Al(CH3CH(CH2)CH3)Cp adsorbed on Al/Rh-terminated RhAl(110) was studied in rev-vdW-DF2, where its nearest surface Rh distance from adsorbate Al equals 2.52 Å, its shortest Al_ads–Al_surf distance equals 2.60 Å, its nearest surface Rh distance from adsorbate C equals 2.26 Å, its nearest surface Al distance from adsorbate C equals 2.25 Å, its longest Al-C bond length in the adsorbate equals 2.30 Å and its largest C-C bond length inside the adsorbate equals 1.54 Å.
Within rev-vdW-DF2, AlMeCl2 adsorbed on bare Rh(111) (coverage 1.01 per nm², intact) is found to have a minimum Al-Rh distance between adsorbate Al and surface Rh of 2.45 Å.